DFT results

r2SCAN ΔSCF on r2SCAN+rVV10 geometries gives a P atom (in HP; bonded to H, and to O and 2 Ir of the surface) of reacted PH3 (split into HP (on Ir and O), OH (with O from the slab, with no bond to the surface) and H (on Ir)) on O-covered Ir(111) (0.25 ML, fcc sites, 2×2) (coverage 0.98 per nm²) (remark: not checked against measurements; other products may be lower) a P 2p3/2 binding energy shift relative to P bonded to 3 H in gas-phase PH3, with the work function of the adsorbate-free surface added of -0.59 eV, a P 2p3/2 BE shift due to initial-state effects, relative to P with bonds to 3 H in PH3 vapor, with the adsorbate-free surface's WF added of 3.16 eV and a screening contribution to the P 2p3/2 binding energy shift with respect to P bound to 3 H in gaseous PH3, with the work function of the adsorbate-free surface added of -3.75 eV.

r2SCAN+rVV10 gives a free-standing (111) film of 5 cation layers cut from cubic P-43m ZrO2 (with 2 × (O replaced by NH) on each face per 45 Å² cell) (remark: not checked against measurements; the film left that phase as it relaxed, and what it became depends on the search) a cation-plane spacing d(1–2), numbered from the outermost plane, mean of top and bottom of 2.928 angstrom and a cation-plane spacing d(2–3), numbered from the outermost plane, mean of top and bottom of 2.964 angstrom.

HSE06 on r2SCAN geometries gives an In atom (bonded to 5 O at 2.05 to 2.20 Å) in amorphous InGaZnO4 (defect-free, quenched sample 3) (remark: such values missed their lab check, which had only other elements; a learned potential made the glass) a ¹¹⁵In NQCC (C_Q) of 174 MHz.

optB88-vdW//rev-vdW-DF2 gives CH3F adspecies on the Si termination of NbSi2(10-12) (remark: the same calculation in rev-vdW-DF2 missed its lab check) an energy of adsorption (negative = exothermic) of -0.26 eV and a formation energy w.r.t. CH4(g) + HF(g) + H2(g) of 0.81 eV.

r2SCAN+rVV10 predicts that the etch step (*Si)2(*SiCl)SiCl + NH3(g) → (*Si)2(*SiCl)Si(NH2) + HCl(g) (NH3 replacing Cl) on Si(100)-(2×1):Cl with one Cl per dimer atom (1.18 nm² cell) (remark: its k-points omit Γ, so the gap may be too wide) has an energy of the highest occupied state of the initial slab, referenced to vacuum of -6.21 eV, an E_LUMO − E_vac of the slab before reaction of -4.71 eV, an E_HOMO − E_vac of the slab (after the step, any gaseous product desorbed) of -5.94 eV and a lowest unoccupied eigenvalue of the reacted slab, referenced to the vacuum level, with no gas-phase products present of -4.43 eV.

RPBE//rev-vdW-DF2 gives the reaction 3 Rh(acac)3(g) + 2 Si2H6(g) → Rh3Si4(s) + 9 CH3CCH(g) + 9 CH2CO(g) + 3/2 H2(g) + 9 H2O(g) (acac: acetylacetonate) (remark: this method missed its lab check, putting depositions too far uphill) a ΔE_elec of reaction of 16.24 eV, a ΔG at 200 °C with each gas at 1 bar of -4.00 eV, a ΔG at 300 °C with each gas at 1 bar of -7.87 eV and a ΔG at 400 °C with each gas at 1 bar of -11.71 eV.

DFT (r2SCAN) predicts that P substituting for Si at the (113) twin boundary in C54 TiSi2 (1.4 solute atoms per nm², with a the shortest axis and c the longest) (remark: not checked against measurements) has a segregation energy at the most favourable site relative to the corresponding bulk TiSi2 site, negative if bound of -0.20 eV.

HSE06 (partly with r2SCAN force constants) + T-matrix and Boltzmann transport gives a titanium-on-silicon substitution in 3C-silicon carbide (space group F-43m) (neutral, 1e20 defects/cm³) (remark: the same calculation in r2SCAN missed its lab check; from a small supercell, whose images affect the defect strongly) a mean phonon-defect scattering rate at 2 THz (force-constant perturbation only) of 0.13 ns⁻¹, a mean phonon-defect scattering rate at 3 THz (force-constant perturbation only) of 0.68 ns⁻¹, a mean phonon-defect scattering rate at 4 THz (force-constant perturbation only) of 2.3 ns⁻¹, a mean phonon-defect scattering rate at 6 THz (force-constant perturbation only) of 16 ns⁻¹, a mean phonon-defect scattering rate at 8 THz (force-constant perturbation only) of 79 ns⁻¹ and a mean phonon-defect scattering rate at 12 THz (force-constant perturbation only) of 25 ns⁻¹.